Task: estimate the B3LYP-D4/C-PCM with 12 explicit outer waters result for [RuF₃(OH)(H₂O)₂](aq) (octahedral coordination, spin triplet).
Answer: mean Ru–F bond distance 1.930 angstrom, average ruthenium–hydroxide bond distance 1.925 angstrom, average Ru–O_w bond distance 2.046 angstrom, number of hydrogen bonds donated to outer-sphere water molecules 4 and number of H-bonds accepted by the solute from the outer waters 5

Task: estimate the B3LYP-D4/C-PCM with 12 explicit outer waters result for [RuOF₃(OH)(H₂O)](aq) (octahedral, S = 0) (remark: a closed shell was kept, though an open one is lower).
Answer: mean Ru–F bond distance 1.930 angstrom, d_avg(Ru=O) 1.626 angstrom, average ruthenium–hydroxide bond distance 1.836 angstrom, average Ru–O_w bond distance 2.148 angstrom, number of hydrogen bonds donated to outer-sphere water molecules 3 and number of H-bonds accepted by the solute from the outer waters 2

Q: What does B3LYP-D4/C-PCM with 12 explicit outer waters give for aqueous [RuF5(OH)]²⁻ (octahedral, triplet)?
A: The mean Ru–F bond distance is 1.959 angstrom, the average ruthenium–hydroxide bond distance is 1.916 angstrom, the number of hydrogen bonds donated to outer-sphere water molecules is 1 and the number of H-bonds accepted by the solute from the outer waters is 8.

Task: estimate the B3LYP-D4/C-PCM with 12 explicit outer waters result for aqueous [RuF(OH)4(H2O)]⁻ (octahedral, triplet) (remark: a structure keeps a stray imaginary mode).
Answer: mean Ru–F bond distance 1.949 angstrom, average ruthenium–hydroxide bond distance 1.979 angstrom, average Ru–O_w bond distance 2.108 angstrom, number of hydrogen bonds donated to outer-sphere water molecules 6 and number of H-bonds accepted by the solute from the outer waters 8

Task: estimate the B3LYP-D4/C-PCM with 12 explicit outer waters result for aqueous [RuO2F2(OH)]⁻ (trigonal bipyramidal, triplet).
Answer: mean Ru–F bond distance 1.978 angstrom, d_avg(Ru=O) 1.712 angstrom, average ruthenium–hydroxide bond distance 1.852 angstrom, number of hydrogen bonds donated to outer-sphere water molecules 1 and number of H-bonds accepted by the solute from the outer waters 5

Task: estimate the B3LYP-D4/C-PCM with 12 explicit outer waters result for [RuF₄(H₂O)₂](aq) (octahedral coordination, spin triplet).
Answer: mean Ru–F bond distance 1.928 angstrom, average Ru–O_w bond distance 1.999 angstrom, number of hydrogen bonds donated to outer-sphere water molecules 4 and number of H-bonds accepted by the solute from the outer waters 4

Task: estimate the B3LYP-D4/C-PCM with 12 explicit outer waters result for aqueous [RuF(OH)3(H2O)2]⁻ (octahedral, doublet).
Answer: mean Ru–F bond distance 2.078 angstrom, average ruthenium–hydroxide bond distance 2.015 angstrom, average Ru–O_w bond distance 2.143 angstrom, number of hydrogen bonds donated to outer-sphere water molecules 6 and number of H-bonds accepted by the solute from the outer waters 9

Task: estimate the B3LYP-D4/C-PCM with 12 explicit outer waters result for [RuF₄(H₂O)₂]⁻ in aqueous solution (octahedral, spin multiplicity 2).
Answer: mean Ru–F bond distance 1.996 angstrom, average Ru–O_w bond distance 2.099 angstrom, number of hydrogen bonds donated to outer-sphere water molecules 4 and number of H-bonds accepted by the solute from the outer waters 7